{"formula": "YMn9Si2", "sg": "I41/amd", "xc": "r2SCAN", "magnetisation μ0M [T]": 0.26, "spin polarization ratio at the Fermi level [%]": -4}
{"formula": "orthorhombic YMnNi4", "sg": "Cmmm", "xc": "r2SCAN", "magnetisation μ0M [T]": 0.67, "spin polarization ratio at the Fermi level [%]": -41}
{"formula": "NaMgNpCl6", "sg": "P-31c", "xc": "r²SCAN+rVV10", "magnetisation μ0M [T]": 0.20}
{"formula": "orthorhombic (NH4)2VOF4", "sg": "Pna21", "xc": "r²SCAN+U+rVV10", "magnetisation μ0M [T]": 0.092}
{"formula": "La3Si2", "sg": "Immm", "xc": "r2SCAN", "magnetisation μ0M [T]": 0.082, "spin polarization ratio at the Fermi level [%]": 35}
{"formula": "orthorhombic Cs2Mn3S4", "sg": "C222", "xc": "r²SCAN+rVV10", "magnetisation μ0M [T]": 0.25}
{"formula": "β-KCeF4", "xc": "r²SCAN+U", "magnetisation μ0M [T]": 0.13}
{"formula": "Cs2CrBr2Cl2", "sg": "Cmce", "xc": "r²SCAN+U+rVV10", "magnetisation μ0M [T]": 0.20}